| crystal | case | theory | remark | Ea,fwd (from the adjacent pre-TS minimum) [eV] | reverse barrier from the local minimum just after the transition state [eV] |
|---|---|---|---|---|---|
| reaction Me-amd* → CH3NC(CH2)NCH3* + H* on IrSi(011) | Me-amd: N,N'-dimethylacetamidinate | non-spin-polarized r2SCAN+rVV10//rev-vdW-DF2 | the same calculation in rev-vdW-DF2 missed its lab check; these minima needn't be the lowest | 0.548 | 0.529 |
| reaction MoBr4* → MoBr3* + Br* on hexagonal MoSi2(10-11) | - | non-spin-polarized r2SCAN+rVV10//rev-vdW-DF2 in VASP | the same calculation in rev-vdW-DF2 missed its lab check; these minima needn't be the lowest | 0.139 | -0.020 |
| elementary step CH3CHC* → CH2CHC* + H* on the Al3Ta(110) surface | - | non-spin-polarized r2SCAN+rVV10//rev-vdW-DF2 | the same calculation in rev-vdW-DF2 missed its lab check; these minima needn't be the lowest | 1.446 | 0.285 |
| elementary step Al(CH3)2ClI* → Al(CH3)2I* + Cl* on the Al3Sc(111) surface | - | non-spin-polarized r2SCAN+rVV10//rev-vdW-DF2 in VASP | the same calculation in rev-vdW-DF2 missed its lab check; these minima needn't be the lowest | 0.336 | 0.474 |
| *N2H4 + *F → *NH2NH + *HF on W(110) | - | non-spin-polarized r2SCAN+rVV10//rev-vdW-DF2 | the same calculation in rev-vdW-DF2 missed its lab check; these minima needn't be the lowest | 1.098 | 0.705 |
| the reaction SiClCH3* → SiCH3* + Cl* on CoSi(100) | - | non-spin-polarized r2SCAN+rVV10//rev-vdW-DF2 | the same calculation in rev-vdW-DF2 missed its lab check; these minima needn't be the lowest | 0.040 | 0.077 |
| dissociation of adsorbed CH3CH2CH2CH2 into adsorbed CH3CH2CHCH2 and H on Ir(111) | - | non-spin-polarized r2SCAN+rVV10//rev-vdW-DF2 | the same calculation in rev-vdW-DF2 missed its lab check; these minima needn't be the lowest | 0.392 | 0.580 |
| elementary step AlHI* → AlI* + H* on the NiAl(110) surface | - | non-spin-polarized r2SCAN+rVV10//rev-vdW-DF2 in VASP | the same calculation in rev-vdW-DF2 missed its lab check; these minima needn't be the lowest | 0.060 | 0.183 |
| the reaction SiF2CH3* → CH3* + SiF2* on TaSi2(10-12) | - | non-spin-polarized r2SCAN+rVV10//rev-vdW-DF2 in VASP | the same calculation in rev-vdW-DF2 missed its lab check; these minima needn't be the lowest | 0.527 | 0.653 |
| detachment of the C(CHCH3)CHCHCHCH ring from Rh(cyclo[C(CHCH3)CHCHCHCH])* on Rh(211), with both the ring and Rh remaining adsorbed | - | non-spin-polarized r2SCAN+rVV10//rev-vdW-DF2 in VASP | the same calculation in rev-vdW-DF2 missed its lab check; these minima needn't be the lowest | 0.143 | 0.143 |
| reaction Si2H6* → SiH3SiH2* + H* on δ-Ni2Si(100) | - | non-spin-polarized r2SCAN+rVV10//rev-vdW-DF2 in VASP | the same calculation in rev-vdW-DF2 missed its lab check; these minima needn't be the lowest | 0.016 | 0.014 |
| the reaction Ti(CH3)Cl3* → Ti(CH2)Cl3* + H* on γ-TiAl(110) | - | non-spin-polarized r2SCAN+rVV10//rev-vdW-DF2 in VASP | the same calculation in rev-vdW-DF2 missed its lab check; these minima needn't be the lowest | 1.458 | 0.827 |